First-principles data

B2 FeSi / LDA+SOC / average DOS within approximately ±0.4 eV of the Fermi level: 0.494 states/eV per atom
FePtPdCu [I-4m2] / DFT-PBEsol / average DOS within approximately ±0.4 eV of the Fermi level: 0.561 states/eV per atom / spin polarisation near the Fermi level: -41.87 % / largest local magnetic moment (spin contribution): 3.188 μ_B
RhPt2Zn [Cmmm] / DFT (r2SCAN) / average DOS within approximately ±0.4 eV of the Fermi level: 0.718 states/eV per atom
Sr2Au6Ga3 [R-3c, rhombohedral], Al(Ga) defect, 1 out of 12 / DFT-PBEsol / average DOS within approximately ±0.4 eV of the Fermi level: 0.344 states/eV per atom